Simulation summary

r²SCAN+rVV10 gives the antipolar Pbca phase of HfO2 with Y substituted on 6.25% of the cation sites and 1.56% of the O sites vacant for charge compensation (in-plane cell vectors of the polar phase's (111) plane scaled by +3% biaxial strain, own orientation of lowest energy, one special quasi-random Hf30Y2O63 cell) (remark: not checked against measurements) a ΔE relative to the polar Pca2_1 film of -4.8 meV per formula unit.

DFT-r2SCAN predicts that the antipolar Pbca phase of HfO2 with Y substituted on 12.5% of the cation sites and 3.12% of the O sites vacant for charge compensation (in-plane cell vectors of the polar phase's (001) plane scaled by -2% biaxial strain, own orientation of lowest energy, one special quasi-random Hf28Y4O62 cell) (remark: not checked against measurements) has a ΔE relative to the polar Pca2_1 film of -33.4 meV per formula unit.

DFT-r2SCAN predicts that monoclinic (P21/c) ZrO2 with Er on 6.25% of the cation sites and compensating vacancies on 1.56% of the O sites (clamped to the polar phase's (111) plane at +2% biaxial strain, in its own lowest orientation, one quasi-random Zr30Er2O63 cell) (remark: not checked against measurements) has a ΔE relative to the polar Pca2_1 film of -5.1 meV per formula unit.

r²SCAN+rVV10 gives vacancy-compensated Ca-doped Pca2₁ Hf0.5Zr0.5O2, Ca on 6.25% of cation sites and vacancies on 3.12% of O sites (in-plane cell vectors of the polar phase's (111) plane scaled by +2% biaxial strain, own orientation of lowest energy, one special quasi-random Hf15Zr15Ca2O62 cell) (remark: not checked against measurements) a ΔE relative to the polar Pca2_1 film of 0.0 meV per formula unit.

DFT-r2SCAN predicts that t-ZrO2:Ga (P42/nmc) with 6.25% Ga on the cation sublattice and 1.56% charge-compensating V_O on the O sublattice (in-plane cell vectors of the polar phase's (111) plane scaled by -1% biaxial strain, own orientation of lowest energy, one special quasi-random Zr30Ga2O63 cell) (remark: the same calculation in r2SCAN+rVV10 missed its lab check; the polar phase is strongly distorted) has a ΔE relative to the polar Pca2_1 film of -6.7 meV per formula unit.

r²SCAN+rVV10 predicts that the nonpolar orthorhombic Pbcn polymorph of HfO2 at an Sc cation fraction of 6.25% and a compensating O-vacancy site fraction of 1.56% (in-plane cell vectors of the polar phase's (001) plane scaled by -1% biaxial strain, own orientation of lowest energy, one special quasi-random Hf30Sc2O63 cell) (remark: not checked against measurements) has a ΔE relative to the polar Pca2_1 film of 74.7 meV per formula unit.

DFT (LDA) predicts that the nonpolar orthorhombic Pbcn polymorph of HfO2 at an Sn cation fraction of 6.25% (in-plane cell vectors of the polar phase's (001) plane scaled by 0% biaxial strain, own orientation of lowest energy, one special quasi-random Hf30Sn2O64 cell) (remark: not checked against measurements) has a ΔE relative to the polar Pca2_1 film of 113.6 meV per formula unit.

DFT-PBEsol gives antipolar orthorhombic (Pbca) Hf0.5Zr0.5O2 with Mg on 3.12% of the cation sites and compensating vacancies on 1.56% of the O sites (clamped to the polar phase's (001) plane at +1% biaxial strain, in its own lowest orientation, one quasi-random Zr16Hf15MgO63 cell) (remark: not checked against measurements) a ΔE relative to the polar Pca2_1 film of -14.9 meV per formula unit.

r²SCAN+rVV10 gives the antipolar Pbca phase of HfO2 with Nd substituted on 6.25% of the cation sites and 1.56% of the O sites vacant for charge compensation (in-plane cell vectors of the polar phase's (111) plane scaled by -2% biaxial strain, own orientation of lowest energy, one special quasi-random Hf30Nd2O63 cell) (remark: not checked against measurements) a ΔE relative to the polar Pca2_1 film of -10.9 meV per formula unit.

DFT (LDA) gives polar orthorhombic (Pca21) HfO2 with Er on 6.25% of the cation sites and compensating vacancies on 1.56% of the O sites (clamped to the polar phase's (111) plane at +2% biaxial strain, in its own lowest orientation, one quasi-random Hf30Er2O63 cell) (remark: not checked against measurements) a ΔE relative to the polar Pca2_1 film of 0.0 meV per formula unit.

HSE06 on r²SCAN+rVV10 geometries predicts that N-substituted o-Hf0.5Zr0.5O2 (Pca2₁, polar) with N on 3.12% of anion sites and compensating vacancies on 1.56% of O sites (in-plane cell vectors of the polar phase's (001) plane scaled by 0% biaxial strain, own orientation of lowest energy, one special quasi-random Hf16Zr16O61N2 cell) (remark: not checked against measurements) has a ΔE relative to the polar Pca2_1 film of 0.0 meV per formula unit.

DFT-r2SCAN gives monoclinic (P21/c) Hf0.5Zr0.5O2 with Al on 6.25% of the cation sites and Ta on 6.25% of the cation sites (clamped to the polar phase's (001) plane at 0% biaxial strain, in its own lowest orientation, one quasi-random Hf14Zr14Al2Ta2O64 cell) (remark: not checked against measurements) a ΔE relative to the polar Pca2_1 film of -33.2 meV per formula unit.

DFT-r2SCAN predicts that vacancy-compensated Gd-doped Pca2₁ HfO2, Gd on 12.5% of cation sites and vacancies on 3.12% of O sites (in-plane cell vectors of the polar phase's (111) plane scaled by +2% biaxial strain, own orientation of lowest energy, one special quasi-random Hf28Gd4O62 cell) (remark: not checked against measurements) has a ΔE relative to the polar Pca2_1 film of 0.0 meV per formula unit.

HSE06 on r²SCAN+rVV10 geometries predicts that vacancy-compensated Sr-doped Pca2₁ Hf0.5Zr0.5O2, Sr on 3.12% of cation sites and vacancies on 1.56% of O sites (in-plane cell vectors of the polar phase's (001) plane scaled by -1% biaxial strain, own orientation of lowest energy, one special quasi-random Zr16Hf15SrO63 cell) (remark: not checked against measurements) has a ΔE relative to the polar Pca2_1 film of 0.0 meV per formula unit.

DFT (LDA) gives tetragonal (P42/nmc) Hf0.5Zr0.5O2 with Y on 12.5% of the cation sites and compensating vacancies on 3.12% of the O sites (clamped to the polar phase's (111) plane at 0% biaxial strain, in its own lowest orientation, one quasi-random Hf14Zr14Y4O62 cell) (remark: the same calculation in r2SCAN+rVV10 missed its lab check; the tetragonal cell is distorted, and is tetragonal only on average) a ΔE relative to the polar Pca2_1 film of -32.0 meV per formula unit.

DFT-PBEsol gives the antipolar Pbca phase of HfO2 with In substituted on 6.25% of the cation sites and 1.56% of the O sites vacant for charge compensation (in-plane cell vectors of the polar phase's (111) plane scaled by +2% biaxial strain, own orientation of lowest energy, one special quasi-random Hf30In2O63 cell) (remark: not checked against measurements) a ΔE relative to the polar Pca2_1 film of -8.9 meV per formula unit.

DFT-PBEsol gives vacancy-compensated Ga-doped Pca2₁ Hf0.5Zr0.5O2, Ga on 12.5% of cation sites and vacancies on 3.12% of O sites (in-plane cell vectors of the polar phase's (111) plane scaled by 0% biaxial strain, own orientation of lowest energy, one special quasi-random Hf14Zr14Ga4O62 cell) (remark: not checked against measurements) a ΔE relative to the polar Pca2_1 film of -2.1 meV per formula unit.

DFT-PBEsol gives the polar Pca2₁ phase of HfO2 with 6.25 cat.% Y and 6.25 cat.% Ta (in-plane cell vectors of the polar phase's (001) plane scaled by +2% biaxial strain, own orientation of lowest energy, one special quasi-random Hf28Y2Ta2O64 cell) (remark: not checked against measurements) a ΔE relative to the polar Pca2_1 film of -11.3 meV per formula unit.

DFT-PBEsol gives monoclinic ZrO2, space group P21/c, doped with zinc (3.12% of cation sites) and containing 1.56% compensating oxygen vacancies (in-plane cell vectors of the polar phase's (111) plane scaled by +2% biaxial strain, own orientation of lowest energy, one special quasi-random Zr31ZnO63 cell) (remark: not checked against measurements) a ΔE relative to the polar Pca2_1 film of -19.3 meV per formula unit.

DFT-r2SCAN predicts that polar orthorhombic (Pca21) Hf0.5Zr0.5O2 with Sc on 12.5% of the cation sites and compensating vacancies on 3.12% of the O sites (clamped to the polar phase's (111) plane at -2% biaxial strain, in its own lowest orientation, one quasi-random Hf14Zr14Sc4O62 cell) (remark: not checked against measurements; the polar phase is strongly distorted; the best-oriented polar phase is strongly distorted) has a ΔE relative to the polar Pca2_1 film of -0.3 meV per formula unit.

DFT-PBEsol gives non-polar orthorhombic (Pbcn) HfO2 with Ce on 6.25% of the cation sites (clamped to the polar phase's (001) plane at +1% biaxial strain, in its own lowest orientation, one quasi-random Hf30Ce2O64 cell) (remark: not checked against measurements) a ΔE relative to the polar Pca2_1 film of 95.4 meV per formula unit.

DFT (LDA) gives monoclinic P21/c ZrO2 (polar-phase (011) in-plane lattice, ε_∥ = +1%, this phase in its lowest-energy epitaxial orientation) (remark: not checked against measurements) a ΔE relative to the polar Pca2_1 film of 75.6 meV per formula unit.

DFT (LDA) predicts that tetragonal (P42/nmc) HfO2 with Sc on 12.5% of the cation sites and compensating vacancies on 3.12% of the O sites (clamped to the polar phase's (111) plane at 0% biaxial strain, in its own lowest orientation, one quasi-random Hf28Sc4O62 cell) (remark: the same calculation in r2SCAN+rVV10 missed its lab check; the tetragonal cell is distorted, and is tetragonal only on average) has a ΔE relative to the polar Pca2_1 film of 3.6 meV per formula unit.

HSE06 on r²SCAN+rVV10 geometries gives monoclinic Hf0.5Zr0.5O2, space group P21/c, doped with magnesium (6.25% of cation sites) and containing 3.12% compensating oxygen vacancies (in-plane cell vectors of the polar phase's (111) plane scaled by +2% biaxial strain, own orientation of lowest energy, one special quasi-random Hf15Zr15Mg2O62 cell) (remark: not checked against measurements) a ΔE relative to the polar Pca2_1 film of 2.4 meV per formula unit.